Computed values

Formula  Space group  System  Functional  Remark  Energy of formation [eV]
SiBiTe3  -  neutral Si-on-Bi antisite in a sheet, relative to the pure elements, supercell of 30 atoms  HSE06  doubtful: it includes the strain energy of another functional's geometry  1.62
HgZn3S3Se  R3m  neutral Se-on-S antisite (site 5 of 6), relative to the pure elements, supercell of 48 atoms  r2SCAN+SOC  doubtful: it includes the strain energy of another functional's geometry  0.21
LaInO3 (lanthanum indium oxide)  P21/m  neutral O vacancy (site 1 of 3), relative to the pure elements, supercell of 30 atoms  r2SCAN+D3(BJ)-ATM  doubtful: it includes the strain energy of another functional's geometry  4.03
Ti3Ta3C4Si2  P-3m1  neutral C interstitial, 48-atom cell, from the pure elements  SevenNet-l3i5 (machine-learned potential)  -  0.83
ScIn2N3  P3m1  neutral Sc-on-In antisite (site 1 of 2), relative to the pure elements, supercell of 24 atoms  HSE06  -  -3.65
Ta2Mo2S5Se3  P3m1  neutral Se vacancy (site 2 of 3), relative to the pure elements, supercell of 48 atoms  LDA  doubtful: it includes the strain energy of another functional's geometry  3.37
SrGa2O4 (strontium gallate)  Ama2  neutral O self-interstitial, relative to the pure elements, supercell of 42 atoms  r2SCAN  -  1.86
Bi2AsTe  R-3m  neutral As-on-Bi antisite, relative to the pure elements, supercell of 32 atoms  PET-OMat-S (machine-learned potential)  -  0.42
Tl3BO3 (thallium(I) orthoborate)  P63/m  neutral B vacancy, relative to the pure elements, supercell of 28 atoms  r2SCAN  -  9.13
Pt3ZrTeSe7  P3m1  neutral Zr self-interstitial, relative to the pure elements, supercell of 36 atoms  N12  doubtful: it includes the strain energy of another functional's geometry  -1.27
In7PAs4Sb2  R3m  neutral As vacancy (site 3 of 4), relative to the pure elements, supercell of 42 atoms  OFR2  doubtful: it includes the strain energy of another functional's geometry  2.40
ZrCu4Al8  Immm  neutral Al vacancy (12-fold site), relative to the pure elements, supercell of 26 atoms  HSE06  doubtful: it includes the strain energy of another functional's geometry  -0.03
Y3Au2Ag  P4/mmm  neutral Y vacancy (14-fold site), relative to the pure elements, supercell of 24 atoms  PBEsol  -  2.45
ZnGa2O4  Imma  neutral Ga-on-Zn antisite, 28-atom cell, from the pure elements  HSE06  doubtful: it includes the strain energy of another functional's geometry  0.90
AlNbO4 (aluminium niobate)  P21212  neutral O vacancy (next to 1 Al and 2 Nb), relative to the pure elements, supercell of 24 atoms  SevenNet-0+D3(BJ) (machine-learned potential)  -  5.11
MgPd7Te2  I4/mmm  neutral Pd vacancy (8-fold site), 30-atom cell, from the pure elements  r2SCAN  -  0.35
NaFeAlH6  P312  neutral F interstitial, 72-atom cell, from the pure elements  PBEsol  -  -3.56
ZnGaBi  F-43m  neutral Ga vacancy, relative to the pure elements, supercell of 24 atoms  mBEEF  doubtful: it includes the strain energy of another functional's geometry  0.07
Cd4Hg2Se3Te3  P3m1  neutral Te self-interstitial, relative to the pure elements, supercell of 36 atoms  r2SCAN  -  1.68
CuZn2GaSe4  R3m  neutral Zn-on-Cu antisite, 32-atom cell, from the pure elements  r2SCAN  -  -0.76
Nb3Ru4Ga  R-3m  neutral Nb-on-Ga antisite, relative to the pure elements, supercell of 32 atoms  r2SCAN+SOC  -  1.48
Mo4S4Se3Te  Cm  neutral Te self-interstitial, relative to the pure elements, supercell of 24 atoms  HSE06+D3(BJ)  doubtful: it includes the strain energy of another functional's geometry  2.14
Zr3PdCu2Al3  P31m  neutral Cu-on-Al antisite, 27-atom cell, from the pure elements  optB88-vdW  doubtful: it includes the strain energy of another functional's geometry  1.09
cubic lanthanum(III) oxide  -  neutral La vacancy (site 1 of 2), supercell of 40 atoms, under lanthanum-rich conditions  SevenNet-l3i5 (machine-learned potential)  -  12.24
Ca2Pd9Bi  P4/mmm  neutral Pd vacancy (site 3 of 4), relative to the pure elements, supercell of 24 atoms  PET-OMAD-S (machine-learned potential)  -  1.28
A15 W3Si  Pm-3n  neutral Si vacancy, supercell of 32 atoms, under silicon-rich conditions  PBEsol  -  3.06
TiNb2Ru4Al  R-3m  neutral Ru-on-Al antisite, relative to the pure elements, supercell of 32 atoms  PBEsol  -  2.61
In4AsSb3  Pm  neutral Sb vacancy (site 1 of 3), relative to the pure elements, supercell of 32 atoms  rVV10  doubtful: it includes the strain energy of another functional's geometry  1.52
Ca2NI  P63/mmc  neutral Ca vacancy, relative to the pure elements, supercell of 32 atoms  r2SCAN  -  5.09
In5Ga3P6As2  Pm  neutral P vacancy (site 5 of 6), relative to the pure elements, supercell of 32 atoms  HSE06  doubtful: it includes the strain energy of another functional's geometry  2.61
Hf5TiC2N4  P-3m1  neutral Hf vacancy (site 2 of 3), relative to the pure elements, supercell of 36 atoms  r2SCAN+SOC  -  1.97
Ti5Ge3  Fmmm  neutral Ge vacancy (10-fold site), 32-atom cell, Ti-rich  r2SCAN  -  2.87